Computed values

1. hexagonal Ba2Mg2P2O in P63/mmc, no. 194: GGA-PBEsol ΔH_f -1.48 eV per atom
2. rhombohedral TaIrNiAl in R3m, no. 160: MACE-MPA-0 (machine-learned potential) (remark: doubtful) ΔH_f -0.58 eV per atom
3. rhombohedral RbAgF2 in R-3m, no. 166: vdW-DF2 m_e* 0.93 m_0
4. cubic PdAg7 in Fm-3m, no. 225: r²SCAN near-Fermi-level density of states (DOS, window half-width ≈ 0.2 eV) 0.230 states/eV per atom
5. trigonal ordered In0.5Ga0.5S in P3m1, no. 156: r2SCAN+D3(BJ) (remark: without LO-TO splitting) highest-frequency Γ mode without LO–TO splitting 331 cm^-1
6. triclinic As4O2SeS3 in P1, no. 1: LDA (remark: doubtful: it includes the strain energy of another functional's geometry) ΔH_f -0.52 eV per atom
7. In3NAs2 in P3m1: MS0 near-Fermi-level density of states (DOS, window half-width ≈ 0.2 eV) 0.113 states/eV per atom
8. orthorhombic TiVSn2O8 in Immm, no. 71: r²SCAN largest local magnetic moment (spin contribution) 0.876 μB